Crystal	System	Theory	Remark	Result
hydroxyl-terminated wurtzite ZnO(0001) with bridging OH at a surface density of 5.6 nm⁻²	surface Zn atom (bonded to 3 O, and to N of the adsorbate; 1.1 Å below the adsorbate-free surface's top heavy atom) beside the adsorbed product of the step O-Sn(NMe2)3* + H2O → O-Sn(NMe2)2(OH)* + HNMe2 (earlier: Sn(NMe2)4 binds at O-H and loses NMe2 as HNMe2), surface coverage 0.92 nm⁻²	r2SCAN+rVV10	the slab has an unscreened polarization field; the product may have lower forms	shortest Zn–O bond 1.99 Å; maximum Zn–O bond length 2.04 Å; Zn–N bond length to the adsorbate 2.04 Å
amorphous phase of In-Ga-Zn-O with 1:1:4 cation stoichiometry	O atom (of those within 4 Å) whose 1s level changes most at an O vacancy (charge +2)	r2SCAN with half a core hole	such values missed their lab check; a learned potential made the glass; some sites include a lasting rearrangement of the glass	onset energy E_onset of the O K absorption edge at 0.25 Mb (average of 24 site values, 1 eV broadening, calibrated against the measured ZnO peak) 531.77 eV; minimum O K-edge absorption onset over 24 sites (cross-section threshold 0.25 Mb, 1 eV broadening, calibrated to the measured ZnO peak) 530.83 eV; O K-edge XANES onset energy (maximum across 24 sites, 0.25 Mb cross-section criterion, 1 eV broadening, energy scale aligned with the measured ZnO peak) 533.08 eV; standard deviation (1σ) of the O K-edge absorption onset over 24 sites 0.57 eV; mean O K-edge leading-edge position at 0.25 Mb for the 4 sites with 1 Ga and 3 Zn in the first coordination shell (1 eV broadening, calibrated to the experimental ZnO peak position) 532.17 eV; mean O K-edge NEXAFS onset of the 5 sites having 1 In, 1 Ga and 1 Zn as bonded neighbours (threshold of 0.25 Mb, spectra broadened by 1 eV and calibrated to the experimental peak of ZnO) 531.51 eV
amorphous In-Zn-O with In:Zn = 1:1	O atom (bonded to 2 In and 2 Zn; 3.13 Å from the defect) at interstitial H (charge -1; as a hydroxyl; nearest metals In at 2.5 Å, In at 2.7 Å, In at 2.8 Å, In at 2.8 Å and In at 3.1 Å)	r2SCAN	not checked against measurements; a learned potential made the glass; it may ionize in a larger cell; metals trap two of the electrons, and in HSE06 such forms are almost never as stable as charge +1; without the cell's charged background, about 0.2 eV higher per unit of positive charge; with the core hole its sign may differ	ΔEB(O 1s, initial state) with respect to the pristine-film O average 0.15 eV; change in the atom's initial-state O 1s binding energy on introducing the defect -0.04 eV
oxidative attack of HO2⁻ on the Si–Si bond of the SiH(SiH3)2–SiH3 cluster model of Si in water	extra explicit H2O: 4, etchant: 1 mol/L, reaction type: multistep oxidation	PBE0-D3(BJ)/SMD//B3LYP-D4	this method missed its lab check	ΔG of the reactant complex vs. separated reactants (25 °C) 34.5 kJ/mol; relative Gibbs energy of TS1 (Si-O formation, 25 °C, separated reactants taken as zero) 40.1 kJ/mol; relative Gibbs energy of the intermediate (bond unbroken, 25 °C, separated reactants = 0) 25.5 kJ/mol; Gibbs free energy change from the separate reactants to transition state 2 (Si–O bond formation, Si–Si and O–O bond rupture, H transfer) at 25 °C 46.0 kJ/mol; Gibbs energy ΔG of the post-reactive complex relative to the reactants at infinite separation (25 °C) -457.8 kJ/mol